DFT results

FrLiAg2S2 (space group C2/m) by WC (remark: doubtful: it includes the strain energy of another functional's geometry) => enthalpy of mixing ΔH$_{mix}$ from the P-3m1 end members FrLi$_3$S$_2$ and FrAg$_3$S$_2$ -20.85 meV per atom
LiPoO2Br (space group P21/m), (001) surface, 21.5 Å film by r2SCAN meta-GGA => E$_{surf}$ 0.83 J/m2
Mn$_4$CoPd$_2$Ni (space group I4/mmm) by HISS => calculated bandgap energy 0.00 eV
AgCu$_9$ (space group Pmmm), neutral Cu vacancy (site 3 of 5), Cu-rich limit, 40-atom supercell by SevenNet-0 (machine-learned potential) => formation enthalpy 0.65 eV
PdNi$_7$Ge$_2$Si$_6$ (space group Pm), neutral Ni vacancy (next to 2 Ni, 2 Pd and 6 Si), 32-atom supercell by DFT (PBEsol) => DOS within ~0.4 eV of E$_F$ 0.303 states/eV per atom
BaSbAs (space group P3m1), (11-20) surface, 14.4 Å film by DFT (PBEsol) => electron work function 3.49 eV
TaCoCuAl (space group P4mm) by DFT (PBEsol) => volume per atom 13.0 Å^3/atom
Rh$_4$CuAl$_5$ (space group P4/mmm), substitutional Co on the Rh site (site 2 of 2), substituted fraction x = 1/16 by r2SCAN meta-GGA => DOS within ~0.4 eV of E$_F$ 0.254 states/eV per atom
HMnCl$_3$ (space group P-1), sheet, 1-layer by HISS (remark: not the ground state) => IP 7.99 eV
MgZn$_2$Al$_2$ (space group I4/mmm), (1 0 0) face, 11.6 Å thick by r2SCAN meta-GGA => nearest-neighbor distance averaged over all atoms 2.568 angstrom, z$_{max}$ − z$_{min}$ of the slab's atomic positions 9.683 angstrom, shortest interatomic distance 2.389 angstrom
Ba$_2$Ag$_2$AsSb (space group P-6m2) by HSE06 hybrid DFT (remark: doubtful) => calculated largest gap near E$_F$ 0.395 eV
ScHfIrCo (space group F-43m), neutral Co-on-Sc antisite, 32-atom cell, from the pure elements by MACE-MPA-0 (machine-learned potential) => formation enthalpy 2.28 eV